Simulation summary

| crystal | space group | case | functional | remark | result |
|---|---|---|---|---|---|
| BaBiS3 | Imma | - | DFT (PBEsol) | - | cell volume per atom 27 A^3/atom |
| trigonal Pt7Ni2 | P-31m | under 2.5 GPa | DFT (PBEsol) | without LO-TO splitting | highest-frequency Γ mode without LO–TO splitting 220 cm⁻¹ |